compound	symmetry	case	measured	theory	remark	result
monoclinic Pt₂VSSe₅	Cm, No. 8	2D slab, 2-layer	-	MVS	-	calculated band gap 0.4 eV
monoclinic PtSn₂S₄Se₂	Cm, No. 8	-	-	HSE06+D3	-	mean distance from Sn to its 6 nearest neighbours 2.603 Å
Rh2O3(II)-type iron(III) oxide (100)	Pbcn, No. 60	3.4 Å slab	-	HSE	-	net magnetic moment 2.0 μB per atom
orthorhombic Mo₆Ti (010)	Fmmm, No. 69	11.1 Å slab	-	GGA-PBEsol	-	surface energy 3.0 J/m²
trigonal Hf₃S₅Te	P31m, No. 157	neutral vacancy on the hafnium sublattice, calculated in a cell of 54 atoms	-	rVV10	doubtful: the moment doesn't fit the electron count, so bands are partly filled on this k-mesh	net spin moment of the cell 0.505 μB; largest spin moment on one atom 0.358 μB
Ir4AgCu	Amm2	-	-	GGA-PBEsol	-	density of states within about 0.4 eV of the Fermi level 1.186 states/eV per atom
Cu5In	P-62m	(10-10) surface, 15.9 Å film	-	GGA-PBEsol	-	surface energy 1.7 J/m²
Sr2AgCu3P4	P-4m2	neutral Ag-on-P antisite (site 1 of 3), 30-atom cell, from the pure elements	-	GGA-PBEsol	-	formation energy 0.6 eV
Nb3Au	Pm-3n	Zr substituting for Nb, 1 in 24	-	HSE	-	density of states within about 0.4 eV of the Fermi level 0.918 states/eV per atom
AgBSe₂	-	2D slab	-	GGA-PBEsol	-	electron affinity 4.2 eV
Ti3Hf2C2N3	Imm2	-	-	rev-vdW-DF2	-	density of states within about 0.4 eV of the Fermi level 0.349 states/eV per atom
monoclinic Al₂SrBa₂As₄ (010)	C2/m, No. 12	8.3 Å slab	-	GGA-PBEsol	-	electron affinity 3.2 eV
Sn5S6Se4	C2/m	-	-	r²SCAN+D3(BJ)	-	volume 24 Å³ per atom
tetragonal Co₂LaSiP	I4mm, No. 107	-	-	GGA-PBEsol	-	calculated band gap 0.0 eV
Y4ScSe7	Cm	neutral Sc-on-Y antisite (site 2 of 4), 36-atom cell	-	GGA-PBEsol	-	density of states within about 0.4 eV of the Fermi level 0.245 states/eV per atom
triclinic HgTeCl	P-1, No. 2	2D slab, 2-layer	-	HSE06+D3	-	cleavage energy 0.3 J/m²
H₄NBr phase III	-	-	-	HSE06+D3	-	calculated smallest direct gap 5.666 eV
rhombohedral Al₆Ge₅	R-3c, No. 167	silver substitutional on germanium (6-fold site), sublattice concentration 1/20	-	r²SCAN	-	calculated gap between filled and empty levels 0.000 eV
ZrCd	P4/nmm	(110) surface, 4.3 Å film	-	r²SCAN	-	mean distance to the nearest neighbour 3.019 Å; distance between the film's outermost nuclei 2.224 Å; shortest distance between two atoms 2.965 Å
monoclinic ZnTlLiSe₂ (010)	C2/m, No. 12	8.3 Å slab	-	HSE	-	calculated band gap 2.7 eV
TiRhP	F-43m	-	-	r²SCAN	-	longitudinal speed of sound in a polycrystal 6.512 km/s; transverse speed of sound in a polycrystal 3.198 km/s; elastic Debye temperature 427.4 K
YCu4Ga6	P-6m2	-	-	HSE12s	-	density of states within about 0.4 eV of the Fermi level 0.284 states/eV per atom
tetragonal InAg₈ (100)	I4/mmm, No. 139	8.7 Å slab	-	HSE	-	work function 4.1 eV
monoclinic CdK₂GeSe₃S	Cm, No. 8	-	-	PET-OMat-S (machine-learned potential)	-	shear modulus (Hill average) 10.13 GPa; Young's modulus (Hill average) 25.96 GPa; highest zone-centre vibration of the computed cell 338.9 cm⁻¹; energy of mixing from K2CdGeSe4 and K2CdGeS4 in the I-42m structure 2.582 meV/atom; Poisson's ratio (Hill average) 0.281; longitudinal speed of sound in a polycrystal 2.924 km/s
cubic SnAgPd₂	Fm-3m, No. 225	-	-	GGA-PBEsol	-	volume 16 Å³ per atom
In₂CuPd₈	-	(100)-cut slab, ca. 13 Å thick, in the ordered crystal's own setting, outermost In sites occupied by Ga	-	r²SCAN	-	density of states within about 0.2 eV of the Fermi level 0.522 states/eV per atom
orthorhombic Ni₃Co₂IrSi₆	Pmm2, No. 25	neutral vacancy on the nickel sublattice (site 1 of 3), calculated in a cell of 48 atoms	-	GGA-PBEsol	-	density of states within about 0.4 eV of the Fermi level 0.369 states/eV per atom; spin polarisation near the Fermi level -14.80 %; net spin moment of the cell 2.877 μB; largest spin moment on one atom 0.389 μB
hexagonal Ga₆Cu₄La	P-6m2, No. 187	lead substitutional on gallium (12-fold site), sublattice concentration 1/18	-	r²SCAN	-	substitution energy 1.3 eV
α-W₂La₂O₉	-	-	formation enthalpy = -3707 kJ/mol	HSE	doubtful: it includes the strain energy of another functional's geometry	formation energy -2.9 eV per atom
trigonal GaInSSe	P3m1, No. 156	2D slab, 1 monolayer	-	rVV10	-	hole mass (harmonic mean over directions) 0.290 m_e
CdHg2ZnS4	P3m1	(11-20) surface, 8.1 Å film	-	HSE	-	electron affinity 4.2 eV
tetragonal In₂AgMnTe₄	I-42m, No. 121	cadmium substitutional on indium, sublattice concentration 1/8	-	PBEsol+DMFT	-	largest lasting moment of a d shell in the paramagnet 4.003 μB; largest instantaneous moment of a d shell 4.065 μB